{"compound": "amorphous oxide of Ga and Zn in the atomic ratio 5:1", "system": "O atom (bonded to 1 Ga and 2 Zn; 3.01 Å from the defect) at interstitial H (charge -1; as H on metal; nearest metals Ga at 1.6 Å, Zn at 2.0 Å, Ga at 3.1 Å, Zn at 3.1 Å and Zn at 3.2 Å)", "method": "LAK on r2SCAN geometries", "remark": "such values missed their lab check; a learned potential made the glass; usually not the lowest form at this charge; includes a lasting rearrangement of the glass", "¹⁷O quadrupolar coupling constant C_Q [MHz]": 4.44}
{"compound": "a-InGaZnO (In:Ga:Zn = 2:3:1)", "system": "O atom (bonded to 2 In and 2 Ga; 3.49 Å from the defect) at an O vacancy holding one H (charge +1; as H on metal; the missing O was bonded to 1 In, 1 Ga and 2 Zn; nearest metals Zn at 1.9 Å, Zn at 2.0 Å, Ga at 2.1 Å, In at 2.4 Å and In at 3.3 Å)", "method": "LAK on r2SCAN geometries", "remark": "such values missed their lab check; a learned potential made the glass", "¹⁷O quadrupolar coupling constant C_Q [MHz]": 2.90}
{"compound": "amorphous In-Zn oxide (In:Zn = 2:1)", "system": "O atom (bonded to 2 In and 2 Zn; to 3 In and 1 Zn without the defect; 2.08 Å from the defect) at an O vacancy (charge +2; the missing O was bonded to 2 In and 1 Zn; nearest metals Zn at 1.5 Å, In at 2.1 Å, Zn at 2.7 Å, In at 2.9 Å and Zn at 3.1 Å)", "method": "r²SCAN", "remark": "such values missed their lab check; a learned potential made the glass", "¹⁷O quadrupolar coupling constant C_Q [MHz]": 3.67, "electric field gradient asymmetry parameter": 0.28}
{"compound": "amorphous In-Ga-Zn oxide (In:Ga:Zn = 1:4:1)", "system": "O atom (bonded to 3 Ga; 2.78 Å from the defect) at interstitial H (charge -1; as H on metal; nearest metals Ga at 1.7 Å, Zn at 1.9 Å, Ga at 2.5 Å, Ga at 2.6 Å and Ga at 3.2 Å)", "method": "HSE06 on r2SCAN geometries", "remark": "such values missed their lab check; a learned potential made the glass; usually not the lowest form at this charge; the sign means little, as η is near 1", "¹⁷O quadrupolar coupling constant C_Q [MHz]": 4.67}
{"compound": "am-Ga₂O₃", "system": "O atom (bonded to 3 Ga at 1.87 to 1.93 Å), melt-quench model no. 7, without defects", "method": "HSE06 on r2SCAN geometries", "remark": "such values missed their lab check; a learned potential made the glass", "¹⁷O quadrupolar coupling constant C_Q [MHz]": 5.23}
{"compound": "a-InGaZnO (In:Ga:Zn = 2:1:3)", "system": "O atom (bonded to 2 In and 1 Zn; 2.68 Å from the defect) at an O vacancy (charge +2; the missing O was bonded to 3 In and 1 Zn; nearest metals In at 2.1 Å, In at 2.4 Å, In at 2.7 Å, Zn at 2.8 Å and Zn at 3.4 Å)", "method": "LAK on r2SCAN geometries", "remark": "such values missed their lab check; a learned potential made the glass; includes a lasting rearrangement of the glass", "¹⁷O quadrupolar coupling constant C_Q [MHz]": 4.55}
{"compound": "amorphous oxide of In and Zn in the atomic ratio 1:2", "system": "O atom (bonded to 1 In and 3 Zn; 3.11 Å from the defect) at an O vacancy holding one H (charge +1; as H on metal; the missing O was bonded to 3 Zn; nearest metals Zn at 1.7 Å, Zn at 1.8 Å, Zn at 2.7 Å, Zn at 2.9 Å and Zn at 3.2 Å)", "method": "LAK on r2SCAN geometries", "remark": "such values missed their lab check; a learned potential made the glass", "¹⁷O quadrupolar coupling constant C_Q [MHz]": 1.16}
{"compound": "amorphous oxide of Ga and Zn in the atomic ratio 2:1", "system": "O atom (bonded to 3 Ga; 3.46 Å from the defect) at an O vacancy holding two H (charge +2; as one H on metal and a hydroxyl; the missing O was bonded to 2 Ga and 2 Zn; nearest metals Ga at 1.7 Å, Ga at 2.3 Å, Zn at 2.4 Å, Zn at 2.5 Å and Ga at 3.5 Å)", "method": "LAK on r2SCAN geometries", "remark": "such values missed their lab check; a learned potential made the glass", "¹⁷O quadrupolar coupling constant C_Q [MHz]": 6.06}
{"compound": "amorphous oxide of In and Ga in the atomic ratio 1:5", "system": "O atom (bonded to 2 Ga; 3.90 Å from the defect) at an O vacancy holding one H (charge +1; as H on metal; the missing O was bonded to 4 Ga; nearest metals Ga at 1.9 Å, Ga at 2.1 Å, Ga at 2.5 Å, Ga at 2.7 Å and Ga at 3.0 Å)", "method": "LAK on r2SCAN geometries", "remark": "such values missed their lab check; a learned potential made the glass; the structure isn't a minimum in HSE06; includes a lasting rearrangement of the glass", "¹⁷O quadrupolar coupling constant C_Q [MHz]": 4.98}
{"compound": "amorphous oxide of Ga and Zn in the atomic ratio 1:1", "system": "O atom (bonded to 2 Ga and 2 Zn; to 2 Ga and 1 Zn without the defect; 3.94 Å from the defect) at an O vacancy (charge +2; the missing O was bonded to 2 Ga and 1 Zn; nearest metals Zn at 2.0 Å, Ga at 2.2 Å, Ga at 2.9 Å, Zn at 3.3 Å and Ga at 3.5 Å)", "method": "HSE06 on r2SCAN geometries", "remark": "such values missed their lab check; a learned potential made the glass; the sign means little, as η is near 1", "¹⁷O quadrupolar coupling constant C_Q [MHz]": 3.84}
{"compound": "a-InGaZnO (In:Ga:Zn = 1:2:1)", "system": "O atom (neighbours Ga at 1.80 Å (which has 5 O), In at 2.13 Å (5 O), In at 2.25 Å (4 O); 3.41 Å from the defect) at an O vacancy with one H 3.9 Å away (charge -1; as H on metal; the missing O was bonded to 2 Ga and 1 Zn; the metals nearest to the vacant site are Ga at 1.3 Å, Ga at 2.1 Å, In at 2.1 Å, Ga at 3.3 Å and Ga at 3.4 Å)", "method": "r²SCAN", "remark": "such values missed their lab check; a learned potential made the glass; metals trap two of the electrons, and in HSE06 such forms are almost never as stable as charge +1", "¹⁷O quadrupolar coupling constant C_Q [MHz]": 3.52, "electric field gradient asymmetry parameter": 0.67}
{"compound": "amorphous oxide of Ga and Zn in the atomic ratio 1:2", "system": "O atom (bonded to 4 Zn; 2.90 Å from the defect) at an O vacancy holding one H (charge +1; as H on metal; the missing O was bonded to 1 Ga and 3 Zn; nearest metals Ga at 1.8 Å, Zn at 2.3 Å, Zn at 2.4 Å, Zn at 2.5 Å and Zn at 3.6 Å)", "method": "HSE06 on r2SCAN geometries", "remark": "such values missed their lab check; a learned potential made the glass", "¹⁷O quadrupolar coupling constant C_Q [MHz]": -1.62}
{"compound": "a-InGaZnO (In:Ga:Zn = 3:2:1)", "system": "O atom (bonded to 2 In and 2 Zn; 2.51 Å from the defect) at interstitial H (charge -1; as H on metal; nearest metals Zn at 1.8 Å, In at 1.9 Å, Ga at 2.6 Å, Ga at 3.0 Å and In at 3.0 Å)", "method": "r²SCAN", "remark": "such values missed their lab check; a learned potential made the glass; usually not the lowest form at this charge", "¹⁷O quadrupolar coupling constant C_Q [MHz]": -2.51, "electric field gradient asymmetry parameter": 0.25}
{"compound": "amorphous In2O3", "system": "O atom (bonded to 4 In; 2.97 Å from the defect) at interstitial H (charge -1; as a hydroxyl; nearest metals In at 2.5 Å, In at 2.6 Å, In at 2.7 Å, In at 2.9 Å and In at 3.0 Å)", "method": "r²SCAN", "remark": "such values missed their lab check; a learned potential made the glass; it may ionize in a larger cell; metals trap two of the electrons, and in HSE06 such forms are almost never as stable as charge +1", "¹⁷O quadrupolar coupling constant C_Q [MHz]": -1.32, "electric field gradient asymmetry parameter": 0.72}
{"compound": "amorphous oxide of In and Zn in the atomic ratio 5:1", "system": "O atom (bonded to 4 In; 2.74 Å from the defect) at interstitial H (charge +1; as a hydroxyl; nearest metals Zn at 2.5 Å, Zn at 2.5 Å, In at 2.7 Å, In at 2.7 Å and In at 2.8 Å)", "method": "LAK on r2SCAN geometries", "remark": "such values missed their lab check; a learned potential made the glass", "¹⁷O quadrupolar coupling constant C_Q [MHz]": -1.15}
{"compound": "amorphous oxide of In and Ga in the atomic ratio 2:1", "system": "O atom (bonded to 1 In and 3 Ga; to 1 In and 2 Ga without the defect; 3.89 Å from the defect) at interstitial H (charge -1; as a hydroxyl; nearest metals In at 2.4 Å, In at 2.5 Å, In at 2.5 Å, In at 2.9 Å and Ga at 3.2 Å)", "method": "HSE06 on r2SCAN geometries", "remark": "such values missed their lab check; a learned potential made the glass; it may ionize in a larger cell; metals trap two of the electrons, and in HSE06 such forms are almost never as stable as charge +1; includes a lasting rearrangement of the glass", "¹⁷O quadrupolar coupling constant C_Q [MHz]": 3.51}
{"compound": "a-InGaZnO (In:Ga:Zn = 3:1:2)", "system": "O atom (bonded to 2 In and 1 Zn; to 3 In and 1 Zn without the defect; 2.45 Å from the defect) at an O vacancy (charge +2; the missing O was bonded to 3 In; nearest metals In at 2.5 Å, In at 2.6 Å, In at 3.0 Å, Zn at 3.2 Å and Zn at 3.4 Å)", "method": "HSE06 on r2SCAN geometries", "remark": "such values missed their lab check; a learned potential made the glass", "¹⁷O quadrupolar coupling constant C_Q [MHz]": 5.70}
{"compound": "amorphous InGaZnO₄ with a low mass density of 5.53 g cm⁻³", "system": "O atom (bonded to 1 In, 1 Ga and 2 Zn; 2.84 Å from the defect) at an O vacancy with one H 2.6 Å away (charge -1; as H on metal; the missing O was bonded to 2 In and 1 Zn; the metals nearest to the vacant site are In at 1.5 Å, In at 1.9 Å, Zn at 3.3 Å, Zn at 3.4 Å and Zn at 3.5 Å)", "method": "r²SCAN", "remark": "such values missed their lab check; a learned potential made the glass; the structure isn't a minimum in HSE06; metals trap two of the electrons, and in HSE06 such forms are almost never as stable as charge +1; the sign means little, as η is near 1", "¹⁷O quadrupolar coupling constant C_Q [MHz]": -2.20, "electric field gradient asymmetry parameter": 0.95}
{"compound": "amorphous oxide of In and Ga in the atomic ratio 1:2", "system": "O atom (bonded to 3 Ga; 3.84 Å from the defect) at an O vacancy holding two H (charge +2; as one H on metal and a hydroxyl; the missing O was bonded to 2 Ga; nearest metals Ga at 1.8 Å, Ga at 2.0 Å, Ga at 2.7 Å, In at 3.3 Å and In at 3.5 Å)", "method": "r²SCAN", "remark": "such values missed their lab check; a learned potential made the glass", "¹⁷O quadrupolar coupling constant C_Q [MHz]": 4.80, "electric field gradient asymmetry parameter": 0.54}
{"compound": "a-InGaZnO (In:Ga:Zn = 3:1:1)", "system": "O atom (bonded to 2 In and 1 Ga; 3.31 Å from the defect) at an O vacancy with one H 2.2 Å away (charge -1; as H on metal; the missing O was bonded to 4 In; the metals nearest to the vacant site are In at 1.8 Å, In at 2.0 Å, In at 2.4 Å, In at 2.6 Å and In at 3.7 Å)", "method": "HSE06 on r2SCAN geometries", "remark": "such values missed their lab check; a learned potential made the glass; it may ionize in a larger cell; metals trap two of the electrons, and in HSE06 such forms are almost never as stable as charge +1", "¹⁷O quadrupolar coupling constant C_Q [MHz]": 4.64}